{"compound": "HfTaTeSSe2", "space_group": "C2/m, #12", "system": "under biaxial strain of -1.6% in the (010) plane", "method": "r2SCAN+D3(BJ)", "density of states within about 0.4 eV of the Fermi energy [states/eV per atom]": 0.369, "strain energy per atom [meV per atom]": 3.513, "⟨σ∥⟩ (tension positive) [GPa]": -1.407}
{"compound": "Au7AgCuSn3", "space_group": "Imm2, #44", "system": "uniaxial [010] strain of -1.2%", "method": "HISS", "density of states within about 0.4 eV of the Fermi energy [states/eV per atom]": 0.264}
{"compound": "HfPd", "space_group": "Pmma, #51", "system": "lattice fixed to that of TiPd", "method": "OFR2", "density of states within about 0.4 eV of the Fermi energy [states/eV per atom]": 0.703}
{"compound": "HfPt3Se5Te3", "space_group": "P3m1", "method": "SCAN+rVV10", "density of states within about 0.4 eV of the Fermi energy [states/eV per atom]": 0.276}
{"compound": "Mg2NiSe4", "space_group": "Imma", "method": "SCAN", "density of states within about 0.4 eV of the Fermi energy [states/eV per atom]": 0.475}
{"compound": "Pb3SnCd2Te6", "space_group": "P-3m1, #164", "system": "P-3m1-type order, 0% pairs of dissimilar atoms", "method": "PBEsol", "density of states within about 0.4 eV of the Fermi energy [states/eV per atom]": 0.150, "energy difference ΔE with respect to the P3m1 ordered configuration [meV per atom]": -0.323}
{"compound": "HfZrNi8As4", "space_group": "Cmmm, #65", "system": "under biaxial strain of +1% in the (100) plane", "method": "r2SCAN", "density of states within about 0.4 eV of the Fermi energy [states/eV per atom]": 0.699, "strain energy per atom [meV per atom]": 2.201, "⟨σ∥⟩ (tension positive) [GPa]": 2.892}
{"compound": "Cr2RhCu", "space_group": "P4/mmm", "method": "EV93", "density of states within about 0.4 eV of the Fermi energy [states/eV per atom]": 1.082, "maximum local spin moment [μ_B]": 1.851}
{"compound": "MgScRhPt", "space_group": "P-42m", "method": "PBEsol", "density of states within about 0.4 eV of the Fermi energy [states/eV per atom]": 0.357, "maximum phonon frequency at Γ (simulation cell) [1/cm]": 339.9}
{"compound": "Ni2CuAuS8", "space_group": "C2/m, #12", "method": "r2SCAN+rVV10", "density of states within about 0.4 eV of the Fermi energy [states/eV per atom]": 0.424}
{"compound": "Nb2SSeTe2", "space_group": "P3m1, #156", "system": "under biaxial strain of +0.5% in the (0001) plane", "method": "HSE06", "density of states within about 0.4 eV of the Fermi energy [states/eV per atom]": 0.649}
{"compound": "Ta3Si", "space_group": "I-4, #82", "method": "TM", "density of states within about 0.4 eV of the Fermi energy [states/eV per atom]": 0.645}
{"compound": "Hf5Ti3Mo6", "space_group": "Pm, #6", "method": "HSE06", "density of states within about 0.4 eV of the Fermi energy [states/eV per atom]": 0.886}
{"compound": "Cr5NiTe8", "space_group": "P2/m", "system": "-0.5% biaxial strain in the (001) plane", "method": "PBEsol", "density of states within about 0.4 eV of the Fermi energy [states/eV per atom]": 0.510, "spin polarisation of the electronic states near the Fermi level [%]": 35.44, "maximum local spin moment [μ_B]": 2.990, "strain energy per atom [meV per atom]": 0.379, "⟨σ∥⟩ (tension positive) [GPa]": -0.483}
{"compound": "NbSnPt2S8", "space_group": "P2/m", "method": "revTPSS", "density of states within about 0.4 eV of the Fermi energy [states/eV per atom]": 0.211}
{"compound": "Mn3Pt7", "space_group": "C2/m, #12", "system": "without spin polarization", "method": "r2SCAN", "density of states within about 0.4 eV of the Fermi energy [states/eV per atom]": 1.540, "E − EFM (FM-initialized reference) [meV per Mn atom]": 2191}
{"compound": "Ir3CuAl4", "space_group": "I4/mmm", "system": "I4/mmm order with 42% unlike pairs", "method": "PBEsol", "density of states within about 0.4 eV of the Fermi energy [states/eV per atom]": 0.275}
{"compound": "V5W3Pd4", "space_group": "I4mm, #107", "system": "I4mm-type order, 50% pairs of dissimilar atoms", "method": "optB88-vdW", "density of states within about 0.4 eV of the Fermi energy [states/eV per atom]": 0.855}
{"compound": "In2AlSe4", "space_group": "I-42m, #121", "method": "PBEsol", "density of states within about 0.4 eV of the Fermi energy [states/eV per atom]": 0.282}
{"compound": "In6N2P3Sb", "space_group": "Pm, #6", "system": "ε_biax = +1% in the (010) plane, all other strains zero", "method": "r2SCAN", "density of states within about 0.4 eV of the Fermi energy [states/eV per atom]": 0.090, "strain energy per atom [meV per atom]": 2.238, "⟨σ∥⟩ (tension positive) [GPa]": 1.690}
{"compound": "ZnCuAl4O8", "space_group": "F-43m, #216", "method": "r2SCAN", "density of states within about 0.4 eV of the Fermi energy [states/eV per atom]": 0.222, "spin polarisation of the electronic states near the Fermi level [%]": -97.94, "maximum local spin moment [μ_B]": 0.649}
{"compound": "MoNbSeTe3", "space_group": "P3m1", "system": "on the lattice of MoVSeTe3", "method": "r2SCAN+rVV10", "density of states within about 0.4 eV of the Fermi energy [states/eV per atom]": 0.328, "spin polarisation of the electronic states near the Fermi level [%]": -20.07, "maximum local spin moment [μ_B]": 0.594}
{"compound": "MnPdTe", "space_group": "R3m, #160", "method": "r2SCAN", "density of states within about 0.4 eV of the Fermi energy [states/eV per atom]": 0.080, "maximum local spin moment [μ_B]": 4.195}
{"compound": "Mn16SnGe", "space_group": "C2/m, #12", "method": "r2SCAN+rVV10", "density of states within about 0.4 eV of the Fermi energy [states/eV per atom]": 1.085}